Simulation summary

Compound; System; Functional; Remark; Zr 3d5/2 BE (vs. E_vac of the adsorbate-free surface, one-point calibration to experiment) [eV]
hydroxylated monoclinic ZrO2(-111), with 4.5 bridging OH per nm²; "surface Zr atom (bonded to 6 O, and to O of the adsorbate; 1.5 Å below the adsorbate-free surface's top heavy atom; one of 2 alike) beside intact adsorbed RuO4, coverage 0.75 per nm²"; PBEsol ΔSCF on r2SCAN+rVV10 geometries; "its lab check passed, but had no case like this; its calibration, in a metal, may not carry over; a bond of the surface opens; less sure for a transition metal in a compound"; 185.76